DFT results

Q: What does DFT-r2SCAN give for an Ag atom occupying a Pt lattice site in Cu5Pt2Ge (Pbam) (1 out of 8)?
A: The density of states within about 0.4 eV of the Fermi level is 0.318 states/eV per atom.

Task: estimate the DFT-r2SCAN result for a (010) slab of GaCdCuS3 (Cm) (film 5.7 angstroms in thickness).
Answer: electron affinity 3.8 eV

Task: estimate the rMS-RPBEl result for the (110) surface of CaYAuAg (F-43m) (5.0 Å film) (remark: doubtful: it includes the strain energy of another functional's geometry).
Answer: surface energy 0.7 J/m²

Q: What does PET-OMat-S (machine-learned potential) give for RuLaNAs (P4/nmm)?
A: The elastic constant C44 is 73.14 GPa, the Poisson's ratio (Hill average) is 0.300, the longitudinal speed of sound in a polycrystal is 5.363 km/s, the transverse speed of sound in a polycrystal is 2.867 km/s and the elastic Debye temperature is 367.1 K.

Task: estimate the HISS result for In substituting for Sc (site 2 of 2) in Sc2AlN3 (Pmmn) (1 in 16).
Answer: calculated widest gap near the Fermi level 2.221 eV and calculated gap between filled and empty levels 2.221 eV

Q: What does AM05 give for a Fe atom occupying a Si lattice site in PtHfSi (Pnma) (1 out of 8) (remark: doubtful: the moment doesn't fit the electron count, so bands are partly filled on this k-mesh)?
A: The net spin moment of the cell is 1.809 μB and the largest spin moment on one atom is 1.803 μB.

Q: What does DFT (LDA) give for a neutral vacancy on the W sublattice (8-fold site) in MnW3V4 (P4/mmm) (32 atoms per supercell)?
A: The density of states within about 0.4 eV of the Fermi level is 0.820 states/eV per atom.

Task: estimate the DFT-HSE06 result for a neutral Y-on-Al antisite (14-fold site) in LaY4Al5 (P4/mmm) (40-atom cell).
Answer: density of states within about 0.4 eV of the Fermi level 0.461 states/eV per atom

Q: What does rVV10 give for a sheet of Tl2O2ClBr (Pmm2) (thickness of 2 layers) (remark: doubtful)?
A: The electron affinity is 7.2 eV.

Task: estimate the MACE-MPA-0 (machine-learned potential) result for a neutral vacancy on the Ag sublattice in SnAg2Au9 (P4/mmm) (24-atom host supercell, chemical potentials taken from the elemental phases).
Answer: formation energy 0.6 eV

Task: estimate the r2SCAN+rVV10 result for Hg2Cd3S3Se2 (C2).
Answer: formation energy -0.6 eV per atom

Task: estimate the DFT-r2SCAN result for a (10-10) slab of Al2InC (P6_3/mmc) (film 8.1 angstroms in thickness).
Answer: surface energy 1.0 J/m²

Q: What does DFT-PBEsol give for a (110) slab of Ag4Au (I4/m) (film 9.1 angstroms in thickness)?
A: The density of states within about 0.2 eV of the Fermi level is 0.314 states/eV per atom.

Task: estimate the DFT-PBEsol result for an Ag atom occupying a Ni lattice site (next to 4 Co, 4 Fe and 4 Ni) in Ni4Co2FeMn (P4mm) (1 out of 16).
Answer: density of states within about 0.4 eV of the Fermi level 1.106 states/eV per atom, spin polarisation near the Fermi level -5.65 %, net spin moment of the cell 42.19 μB and largest spin moment on one atom 2.879 μB

Q: What does DFT-r2SCAN give for the (11-20) surface of CsCrSe2 (R-3m) (3.9 Å film)?
A: The work function is 3.3 eV.

Q: What does DFT-r2SCAN give for a (100) slab of plutonium oxychloride (P4/nmm) (film 3.9 angstroms in thickness)?
A: The electron affinity is 3.5 eV.